the surface reaction CHNH_ads → CH_ads + NH_ads at the Si/Ti-terminated (0001) surface of Ti5Si3 was studied in r²SCAN+rVV10//rev-vdW-DF2 (remark: not checked against measurements; run without spin, with rev-vdW-DF2's change with spin added; the program warned about an electronic state), where its ΔE_rxn (species adsorbed separately) equals -1.29 eV.
the loss of one I atom from adsorbed SiI2 to the Cu(111) surface, leaving SiI* and I* was studied in optB88-vdW//rev-vdW-DF2 (remark: not checked against measurements), where its ΔE_rxn (species adsorbed separately) equals -0.43 eV.